Computed values

Within r²SCAN, an N dangling bond (backed by two Si) with added H near the interface of SiO2 on Si3N4 (model 2) (1.2 Å into the amorphous Si3N4 from interface 2) (remark: one site in one model; one charge is only metastable; a lower structure may be missing; the same calculation in HSE06 missed its lab check) is found to have an E(+2/0) − E_V, with E_V of amorphous Si₃N₄ of -1.26 eV and an E(+1/0) − E_V, with E_V of amorphous Si₃N₄ of -2.22 eV.